Computed values

an O vacancy near the interface of orthorhombic HfO2(100) on amorphous SiO2, 4.5 Å into the orthorhombic HfO2 from interface 1, at a site bonded to 3 Hf by r2SCAN (remark: one site in one model; a nearby site is lower; a lower state of another sort isn't counted; the same calculation in HSE06 missed its lab check) => effective correlation energy U for defect charge q = +1 0.49 eV
O on C's site near the interface of SiO2 on the polar faces of 4H-SiC, 6.2 Å into the 4H-SiC from interface 2, the C face, (000-1), of 4H-SiC against SiO2, at a site bonded to 4 Si by HISS (remark: one site in one model; the same calculation in HSE06 missed its lab check) => effective correlation energy U for defect charge q = +1 0.39 eV